Calculated properties

We ran PET-OMAD-S (machine-learned potential) on Ta2WN3 (P3) (-4.5% biaxial strain in the (0001) plane, other dimensions held) and found that its strain energy per atom is 116.2 meV/atom and its half-trace of the in-plane stress tensor (compression negative) is -41.52 GPa.

When CaAgTe2 (P4/mmm) (on the lattice of CaAgSe2) is calculated with HSE06, the DOS within ~0.2 eV of E_F is 0.299 states/eV per atom and the ⟨v_F⟩ is 8.225 10⁵ m/s.

We ran LDA on CuAuSn (I4/mmm) (+1% biaxial strain in the (001) plane) and found that its DOS within ~0.2 eV of E_F is 0.284 states/eV per atom, its strain energy per atom is 1.268 meV/atom and its half-trace of the in-plane stress tensor (compression negative) is 1.091 GPa.

We ran WC on IrPd2NiSi4 (Pm) and found that its DOS within ~0.2 eV of E_F is 0.247 states/eV per atom.